formula & space group & system & method & remark & result \\
\hline
cubic aluminium (Al) & Fm$\bar{3}$m, No. 225 & in biaxial tension in (110), equal strains in the plane, free along its normal & RPBE & past the first instability in r2SCAN & mean in-plane Cauchy stress at a biaxial strain of 26% 10.4 GPa \\
CCHCHCCCH$_2$CC on Ir(211) & - & - & rev-vdW-DF2 & this method missed its lab check & formation energy relative to CH$_4$(g) and H$_2$(g) 8.01 eV \\
MoO2(acac)2 adsorbed on Mo(321) & - & acac: acetylacetonate & r2SCAN+rVV10//rev-vdW-DF2 & the same calculation in rev-vdW-DF2 missed its lab check on binding energies; some starts fell apart, so it may be short-lived & harmonic-oscillator adsorption free energy at 10 Pa, 200 °C -6.03 eV; harmonic-oscillator adsorption free energy at 10 Pa, 300 °C -5.67 eV; harmonic-oscillator adsorption free energy at 10 Pa, 400 °C -5.32 eV \\
Σ19 (116)[1-10] symmetric tilt grain boundary in rock-salt TiN & - & - & DFT (r2SCAN) & - & maximum interstitial hole radius (hole center to nearest nucleus) 2.65 Å \\
the aqueous equilibrium [Ti(OH)4(H2O)2] + C5H2F6O2 ⇌ [Ti(C5HF6O2)(OH)3(H2O)] + 2 H2O & - & ligand, in any protonation state: hexafluoroacetylacetonate & PBE0-D3(BJ)/SMD//B3LYP-D4 with no outer waters & not checked against measurements, and ωB97M-V/SMD's mean absolute error on binding constants is 8.1 log units & log K at 25 °C 11.3 \\
amorphous indium-zinc oxide (1:1 In:Zn) & - & O atom (of a hydroxyl; neighbours Zn at 2.04 Å (which has 4 O), Zn at 2.05 Å (4 O), In at 2.24 Å (6 O); H at 0.970 Å; 0.97 Å from the defect) at interstitial H (charge +1; as a hydroxyl; nearest metals Zn at 2.5 Å, Zn at 2.5 Å, In at 2.8 Å, In at 2.9 Å and In at 3.1 Å), 1 eV broadening, energy scale calibrated to ZnO's measured peak & r2SCAN with a full core hole & not checked against measurements; a learned potential made the glass & peak absorption cross section at the oxygen K edge (1st peak out of 3) 1.39 Mb; O K-edge XAS intensity at the top of peak 2 of 3 (as a cross section) 1.18 Mb; O K-edge NEXAFS cross section at the 3rd of 3 maxima 0.43 Mb \\
dissociation of gaseous TiF$_2$(OH)⁻ into TiF$_2$ and OH⁻ & - & - & ωB97M-V//ωB97X-D3(BJ) & not checked against measurements & energy of dissociation at 0 K 4.12 eV \\
reaction W(N(CH3)2)2* + H* → W(N(CH3)2)* + HN(CH3)2* on Si-terminated tetragonal WSi2(112) & - & - & RPBE//rev-vdW-DF2 & this method puts whole depositions too far uphill & energy change of the surface reaction, each species adsorbed on its own -0.03 eV \\